NbW₄AlN₆ (space group P3m1, No. 156), neutral Al antisite on the W site (site 3 of 4), relative to the pure elements, supercell of 48 atoms by r²SCAN => energy of formation -0.98 eV
K₂Li₂SeTe (space group P4mm, No. 99), neutral Se vacancy defect, relative to the pure elements, supercell of 48 atoms by PET-OMat-S+D3(BJ) (machine-learned potential) => energy of formation 4.54 eV
InSnGaF₆ (space group P3, No. 143), Pb substitutional on In, with 16.7% lead by SG4 => calculated largest spacing between adjacent energy levels near the Fermi level 2.708 eV, calculated gap between the highest occupied and lowest unoccupied levels 0.000 eV
Mo3Cr (space group P4/mmm), (110) surface, 6.5 Å film by LDA (remark: doubtful: it includes the strain energy of another functional's geometry) => surface energy σ 3.27 J/m2
AsSeCl (space group P2₁/m, No. 11), nanosheet, 1-layer by HSEsol => calculated band-gap energy 1.78 eV
barium zinc oxysulfide (space group Pca2₁, No. 29), neutral Ba vacancy defect, 32 atoms per supercell by r2SCAN+D4 => total spin magnetic moment of the cell 2 μ_B, largest local spin magnetic moment μ_spin 0.427 μ_B
Si2SSe3 (space group Cm), Sb substituting for Si, 25% Sb by B3PW91 => calculated largest spacing between adjacent energy levels near the Fermi level 1.326 eV, calculated gap between the highest occupied and lowest unoccupied levels 1.147 eV, total spin magnetic moment of the cell 1 μ_B, largest local spin magnetic moment μ_spin 0.238 μ_B
clinopyroxene CaZnGe2O6 (space group C2/c), (001) surface, 10.5 Å film by LDA => IP 6.50 eV
PdNi₄Cu₄ (space group I4/mmm, No. 139), (110) face, slab thickness = 10.7 Å by r2SCAN+rVV10 => electron work function 4.72 eV
Cu₂InFeSe₄ (space group I4̄2m, No. 121), (100) face, slab thickness = 11.3 Å by PET-OMat-S (machine-learned potential) => surface energy σ 0.55 J/m2
SrInP, thin film exposing the (100) face, slab thickness of about 7 Å, indexed in the ordered cell, Sr atoms nearest the surface replaced with Ba by r²SCAN => electron work function 3.32 eV
LiBa₃Ta₂O₉ (space group P3̄m1, No. 164), Zr substitutional on Ta, 1/6 substitution by HSE06 (remark: doubtful: the cell isn't fully relaxed) => electronic density of states near the Fermi level (within about 0.4 eV) 0.509 states/eV per atom
ZrRu2Si2 (space group I4/mmm), (100) surface, 6.1 Å film by HSE06 => electronic density of states near the Fermi level (within about 0.2 eV) 0.433 states/eV per atom
MgAu6Zn5 (space group Immm), (001) surface, 19.7 Å film by BEEF-vdW => electronic density of states near the Fermi level (within about 0.2 eV) 0.273 states/eV per atom
CuGaSiO₄ (space group I2₁2₁2₁, No. 24), Sb substitutional on Si, 1/4 substitution by PBEsol => calculated largest spacing between adjacent energy levels near the Fermi level 0.680 eV, calculated gap between the highest occupied and lowest unoccupied levels 0.048 eV
L10 CoPt, Sc substitutional on Co, 1/16 substitution by MS-B86bl (remark: doubtful: it includes the strain energy of another functional's geometry) => substitution energy -2.45 eV
Ta₈Ru (space group I4/mmm, No. 139) by BEEF-vdW => electronic density of states near the Fermi level (within about 0.2 eV) 0.987 states/eV per atom
Pd₃Ni (space group P6₃/mmc, No. 194), (0001) face, slab thickness = 4.4 Å by PBEsol+SOC => electron work function 5.24 eV
Cu₂SiSeTe₂ (space group Cmc2₁, No. 36), (100) face, slab thickness = 12.2 Å by WC (remark: doubtful: it includes the strain energy of another functional's geometry) => surface energy σ 0.28 J/m2
TlSnBr₃ (space group R3c, No. 161), Hg substitutional on Tl, 1/6 substitution by RS-DDH => calculated largest spacing between adjacent energy levels near the Fermi level 1.114 eV, calculated gap between the highest occupied and lowest unoccupied levels 0.000 eV
Ga₄P₃Sb (space group Cm, No. 8), (010) face, slab thickness = 7.9 Å by SevenNet-l3i5 (machine-learned potential) => surface energy σ 0.57 J/m2
PtGaSi (space group P4/nmm, No. 129), (100) face, slab thickness = 10.3 Å by PBEsol => calculated band-gap energy 0.00 eV
YSc₂Pd₄Zn (space group R3̄m, No. 166), (112̄0) face, slab thickness = 9.1 Å by PBEsol => surface energy σ 1.26 J/m2
Cd₂ZnS₂Te (space group Cm, No. 8), (010) face, slab thickness = 6.2 Å by r2SCAN+SOC (remark: doubtful: it includes the strain energy of another functional's geometry) => surface energy σ 0.37 J/m2